1. Ir at the Cu(111)/bcc Ta(110) coincidence interface, one solute atom per 0.78 nm², with Ta strained 3.1% and -2.7% to fit a 14:10 surface-cell match at 10.2° rotation: RPBE (remark: not checked against measurements; an idealized interface, with no sites tried inside the Ta) segregation energy at the most stable site, relative to a substitutional site in bulk Cu (negative = favorable segregation) -1.12 eV
2. Ni at the Σ9 (111)/(-1-15)[1-10] asymmetric tilt grain boundary in fcc Cu, one solute atom per 1.00 nm²: RPBE (remark: the same calculation in r2SCAN missed its lab check) segregation energy at the most stable site, relative to a substitutional site in bulk Cu (negative = favorable segregation) -0.01 eV
3. bismuth at the coincidence-lattice interface between Cu(111) and the N-terminated (000-1) face of wurtzite-structure AlN, solute replacing the most compressed Cu atom, one per 0.72 nm², 13:9 surface-cell coincidence, 13.9° rotation, strain on AlN -2.2% and -2.2%: r²SCAN (remark: not checked against measurements; an idealized interface, with no sites tried inside the AlN; the cell's two interfaces act on each other across the thin layer; may depend strongly on the coverage) energy of the segregated solute minus that of the solute on a substitutional site in bulk Cu -1.68 eV
4. Br at the coincidence interface of Cu(111) with β-Si3N4(0001), substituting on the most open Cu site, one solute atom per 0.50 nm², matched at 9:1 surface cells, rotated by 0°, Si3N4 strained by -0.3% and -0.3%: r²SCAN (remark: not checked against measurements; an idealized interface, with no sites tried inside the Si3N4) energy of the segregated solute minus that of the solute on a substitutional site in bulk Cu -1.48 eV
5. interfacial Cl in the Cu(111)/Al2O3(0001) coincidence interface (alpha polymorph of Al2O3, O-terminated), Cu-site substitutional solute 2.7 Å off the interface plane, 1 solute per 0.72 nm², 13:4 surface-cell ratio, 13.9° in-plane rotation, Al2O3 under -4.2% and -4.2% strain: r²SCAN (remark: not checked against measurements; an idealized interface, with no sites tried inside the Al2O3; the host has moments that may be an artifact) energy of the segregated solute minus that of the solute on a substitutional site in bulk Cu -0.27 eV
6. Ta at the coincidence interface of Cu(001) with TiN(001), substituting for Cu 1.3 Å from the interface plane, one solute atom per 0.83 nm², matched at 13:9 surface cells, rotated by 33.7°, TiN strained by 1.5% and 1.5%: r²SCAN (remark: not checked against measurements; an idealized interface, with no sites tried inside the TiN) energy of the segregated solute minus that of the solute on a substitutional site in bulk Cu -1.19 eV
7. Cl at the coincidence boundary between Cu (111) and Mo (110), substitution at the most compressed Cu site, one solute atom every 1.11 nm², surface cells coinciding 10:8, rotation angle 5.3°, Mo strained 0.3%/-1.7%: r²SCAN (remark: not checked against measurements; an idealized interface, with no sites tried inside the Mo) energy of the segregated solute minus that of the solute on a substitutional site in bulk Cu -0.07 eV
8. Y at the coincidence boundary between Cu (111) and Ru (0001), one solute atom per 0.72 nm², with Ru strained -2.7% and -2.7% to fit a 13:12 surface-cell match at 16.1° rotation: r²SCAN (remark: not checked against measurements; an idealized interface, with no sites tried inside the Ru) segregation energy at the most stable site, relative to a substitutional site in bulk Cu (negative = favorable segregation) -0.87 eV